First-principles data

Si(100)-(2×1), with one Cl on each dimer atom, etch step (*Si)2(*SiCl)SiCl + HF(g) → (*Si)2SiClF + *SiHCl (HF breaking the Si-Si dimer bond), 1.18 nm² cell / transition-state theory on RPBE//r²SCAN+rVV10 (remark: r2SCAN+rVV10 missed its lab check on barriers) / log10 reaction rate (s⁻¹ per free site, from gas, 1 Torr, 25 °C): -30.9 / log10 reaction rate (s⁻¹ per free site, from gas, 1 Torr, 250 °C): -16.2 / log10 reaction rate (s⁻¹ per free site, from gas, 1 Torr, 600 °C): -8.4
a-SiO<sub>2</sub> with a surface fluorine concentration of 4.1 at./nm², etch step (*O)SiF3 + FNO(g) → *ONO + SiF4(g) (FNO breaking the last Si-O back bond; once the site has reacted with 1 HF), initial d(Si-F) = 1.56, 1.57, 1.57 Å and d(Si-O) = 1.61 Å at the reacting Si, 1.61 Å bond broken, cell area 1.45 nm² / transition-state theory on RPBE//r²SCAN+rVV10 (remark: r2SCAN+rVV10 missed its lab check on barriers; a lower path may exist; one patch of a glass that a learned potential made; one site of one small amorphous model; the surface is metastable, as it has a lower form) / log10 reaction rate (s⁻¹ per free site, from gas, 1 Torr, 25 °C): -21.0 / log10 reaction rate (s⁻¹ per free site, from gas, 1 Torr, 250 °C): -11.8 / log10 reaction rate (s⁻¹ per free site, from gas, 1 Torr, 600 °C): -6.7